Simulation summary

compound; symmetry; case; theory; remark; result
W2Si3As3S4; P-6; (10-12) surface; r²SCAN+D4; may be polar; surface energy γ 0.95 J/m2
rhombohedral GeSiAs; R-3m, #166; -; HSE06 hybrid DFT; -; "smallest HSE06 direct gap between the first and second conduction bands near the band edge (up to 5 eV) 0.20 eV; limited conduction-band DOS effective mass from HSE06 1.10 m0"
TiTa3S8; P-3m1; -; r²SCAN, for the best-conducting or the mean polarisation; above a zero of ε1 at 1.53 eV that is too damped to count; energy of the lowest-lying plasmon mode for the most conducting or the mean polarization 21.76 eV
CoAl(BO3)2; P21/c; temperature: 300, grain: 20; Boltzmann equation in r²SCAN; -; "orientation-averaged phonon thermal conductivity at 300 K from r²SCAN Boltzmann transport calculations 42.07 W/(m·K); smallest eigenvalue of the κL tensor at 300 K (r2SCAN-BTE) 36.68 W/(m·K); lattice thermal conductivity anisotropy ratio κ_max/κ_min at 300 K (BTE, r2SCAN) 1.23; average relative linewidth ⟨Γ/ω⟩ at 300 K from the r2SCAN phonon Boltzmann equation 0.48 %; coherence fraction κC/(κP + κC) at 300 K from r2SCAN BTE calculations 1.12 %; average lattice thermal conductivity at 300 K for a grain size of 20 nm (r2SCAN) 12.0 W/(m·K)"
rhombohedral TlErSe2; R-3m, #166; -; a model fitted to full electron-phonon transport (PBEsol, on bands fitted to HSE06's); -; optimal orientation-averaged n-type S²σ from a model fitted to full e-ph matrix elements 10 μW/(cm K²)
monoclinic In2Si2O7; P21/c, #14; -; r²SCANh; -; calculated bandgap 4.54 eV
triclinic Zn11SiSb10; P1, #1; -; HSE06 hybrid DFT; -; calculated minimum direct band gap 0.61 eV
Fe4Co4GaAl4Si3; P-43m; -; r2SCAN meta-GGA; -; volume 10.8 A^3/atom